{"formula": "NbVC", "sg": "C2/m", "case": "neutral C monovacancy (v_{C}) (next to 4 Nb and 2 V), 36-atom cell", "xc": "hybrid DFT (HSE06)", "density of states within about 0.4 eV of the Fermi level [states/eV per atom]": 0.409}
{"formula": "trimanganese silicide", "sg": "R-3m", "xc": "DFT (PBEsol)", "density of states within about 0.4 eV of the Fermi level [states/eV per atom]": 1.103, "spin polarisation near the Fermi level [%]": 51.39, "shear modulus (Hill average) [GPa]": 78.58, "Young's modulus (Hill average) [GPa]": 212.3, "elastic constant C11 [GPa]": 271.3, "elastic constant C12 [GPa]": 220.4}
{"formula": "LaYMo2O8", "sg": "I-4m2", "xc": "r²SCAN+rVV10", "density of states within about 0.4 eV of the Fermi level [states/eV per atom]": 0.306, "spin polarisation near the Fermi level [%]": 95.03, "largest spin moment on one atom [μB]": 0.530}
{"formula": "Sr2IrGa2", "sg": "C2/m", "case": "neutral Ga monovacancy (V_{Ga}) (9-fold site), 30-atom cell", "xc": "mBEEF", "density of states within about 0.4 eV of the Fermi level [states/eV per atom]": 0.644}
{"formula": "YCu6Ga6", "sg": "C2/m", "case": "neutral Ga monovacancy (V_{Ga}) (site 2 of 3), 26-atom cell", "xc": "HISS", "density of states within about 0.4 eV of the Fermi level [states/eV per atom]": 0.242}
{"formula": "La2MnZnN", "sg": "P4/mmm", "case": "neutral antisite Zn on the La sublattice (Zn_{La}), 30-atom cell", "xc": "hybrid DFT (HSE06)", "density of states within about 0.4 eV of the Fermi level [states/eV per atom]": 0.491, "net spin moment of the cell [μB]": 0.001, "largest spin moment on one atom [μB]": 3.491}
{"formula": "VSiGe", "sg": "P3212", "xc": "DFT (PBEsol)", "density of states within about 0.4 eV of the Fermi level [states/eV per atom]": 0.499, "energy of mixing from VSi2 and VGe2 in the P6222 structure [meV/atom]": 31.24}
{"formula": "TiHf2NbTe8", "sg": "P1", "case": "Te-site Se (Se_{Te}) (site 8 of 8), 1 in 16", "xc": "SCAN+rVV10", "remark": "doubtful: the cell isn't fully relaxed", "density of states within about 0.4 eV of the Fermi level [states/eV per atom]": 0.431}